Simulation summary

Ge(100)(2×1)-H (one H atop each dimer atom) with 1.6 Br per nm² substituted for H, periodic surface cell, 1.28 nm² in area; r2SCAN+rVV10 (remark: this method missed its lab check on level shifts); E<sub>vac</sub>(modified) − E<sub>vac</sub>(unmodified), each relative to the potential deep in the slab: 0.56 eV
GaN(0001), with NH2 on three in four of the top Ga atoms and NH3 on the rest, after adsorbing 1.0 HF per nm², 1.05 nm² cell; rev-vdW-DF2//r2SCAN+rVV10 (remark: the polar slab has an unscreened field); E<sub>vac</sub>(modified) − E<sub>vac</sub>(unmodified), each relative to the potential deep in the slab: -0.14 eV
rearranged, initially bare β-Si<sub>3</sub>N<sub>4</sub>(0001) with 1.3 N/nm² each replaced by 3 Br, periodic surface cell, 1.50 nm² in area; r2SCAN+rVV10 (remark: a rebuilt layer, which a real surface needn't reach); E<sub>vac</sub>(modified) − E<sub>vac</sub>(unmodified), each relative to the potential deep in the slab: 0.23 eV
a rearranged form of bare monoclinic ZrO2(001), after adsorbing 11.2 HBr per nm², 1.07 nm² cell; rev-vdW-DF2//r2SCAN+rVV10 (remark: a rebuilt layer, which a real surface needn't reach); E<sub>vac</sub>(modified) − E<sub>vac</sub>(unmodified), each relative to the potential deep in the slab: 0.80 eV
initially bare Si(111), with adatoms and rest atoms (2×2), after adsorbing 0.7 HF per nm², 1.53 nm² cell; rev-vdW-DF2//r2SCAN+rVV10 (remark: a rebuilt layer, which a real surface needn't reach; r2SCAN+rVV10 missed its lab check on level shifts); E<sub>vac</sub>(modified) − E<sub>vac</sub>(unmodified), each relative to the potential deep in the slab: 0.07 eV
Cl-adsorbed GaAs(110) (θ = 3.0 Cl/nm², initially adsorbate-free surface), periodic surface cell, 1.35 nm² in area; r2SCAN+rVV10 (remark: a rebuilt layer, which a real surface needn't reach; this method missed its lab check on level shifts); E<sub>vac</sub>(modified) − E<sub>vac</sub>(unmodified), each relative to the potential deep in the slab: 0.85 eV
Br-substituted bixbyite Y<sub>2</sub>O<sub>3</sub>(111) (initially bare, 0.5 O nm⁻² replaced, 2 Br for each), periodic surface cell, 1.94 nm² in area; HSE06//r2SCAN+rVV10; E<sub>vac</sub>(modified) − E<sub>vac</sub>(unmodified), each relative to the potential deep in the slab: 0.40 eV
initially bare anatase TiO2(001), after replacing 5.5 O per nm² by 2 Br each, 1.28 nm² cell; HSE06//r2SCAN+rVV10 (remark: a rebuilt layer, which a real surface needn't reach; the starting surface has a lower form); E<sub>vac</sub>(modified) − E<sub>vac</sub>(unmodified), each relative to the potential deep in the slab: 1.70 eV
α-Al<sub>2</sub>O<sub>3</sub>(1-102) (initially bare) after replacement of 1.6 O/nm² with 2 Br per O, periodic surface cell, 1.22 nm² in area; r2SCAN+rVV10 (remark: a rebuilt layer, which a real surface needn't reach); E<sub>vac</sub>(modified) − E<sub>vac</sub>(unmodified), each relative to the potential deep in the slab: 0.79 eV